Calculated properties

monoclinic HfO2 in P21/c, Nb on Hf's site, charge -1, spin 1, about C1 symmetry, nucleus: O with 3 Hf at 2.11 to 2.21 Å and 1 Nb at 2.26 Å, 2.26 Å from the atom with the most spin by r2SCAN on HSE06 geometries -> nuclear quadrupole coupling constant of ¹⁷O -1.05 MHz, site spin magnetisation (Voronoi-cell integration) 0.047 electrons
α-quartz SiO<sub>2</sub>, C<sub>O</sub>–Mg<sub>Si</sub> pair, charge 0, spin 1, about C1 symmetry, nucleus: O with 2 Si at 1.61 to 1.62 Å, 3.09 Å from the atom with the most spin by r2SCAN on HSE06 geometries (remark: the ground state is unsure) -> nuclear quadrupole coupling constant of ¹⁷O -5.25 MHz, site spin magnetisation (Voronoi-cell integration) 0.018 electrons
corundum (Al<sub>2</sub>O<sub>3</sub>), P<sub>Al</sub> center, charge -3, spin 1/2, about C1 symmetry, nucleus: O with 3 Al at 1.77 to 1.83 Å, 2.38 Å from the atom with the most spin by r2SCAN on HSE06 geometries (remark: this charge is never the stable one) -> nuclear quadrupole coupling constant of ¹⁷O 3.41 MHz, site spin magnetisation (Voronoi-cell integration) 0.085 electrons
monoclinic ZrO<sub>2</sub> in P2<sub>1</sub>/c, F<sub>O</sub> center, charge 0, spin 1/2, on the O site with 3 Zr at a mean 2.09 Å, about C1 symmetry, nucleus: O with 4 Zr at 2.14 to 2.29 Å, 2.14 Å from the atom with the most spin by r2SCAN on HSE06 geometries -> nuclear quadrupole coupling constant of ¹⁷O 0.36 MHz, site spin magnetisation (Voronoi-cell integration) 0.068 electrons
InGaZnO<sub>4</sub> in P2/m, v<sub>Ga</sub>–H<sub>i</sub> pair, Ga and Zn ordered in rows, charge -1, spin 1/2, about C1 symmetry, nucleus: O with 2 Ga at 1.89 to 2.18 Å and 2 Zn at 1.98 to 1.99 Å, 2.55 Å from the atom with the most spin by PBEsol on HSE06 geometries (remark: this charge is never the stable one; the sign means little, as η is near 1) -> nuclear quadrupole coupling constant of ¹⁷O 3.00 MHz
B4 ZnO, As<sub>Zn</sub> center, charge +2, spin 1/2, about C3v symmetry, nucleus: O with 1 As at 1.86 Å and 3 Zn at 2.09 to 2.14 Å, 1.86 Å from the atom with the most spin, mean of 3 alike by r2SCAN on HSE06 geometries (remark: this charge is never the stable one) -> nuclear quadrupole coupling constant of ¹⁷O -5.39 MHz, site spin magnetisation (Voronoi-cell integration) 0.156 electrons